Computed values

rutile MgF$_2$ (space group P4$_2$/mnm, #136), zinc interstitial ($\mathrm{Zn_{i}}$) by HSE -> distance from the Zn atom to its nearest neighbour, F (charge 0) 2.28 Å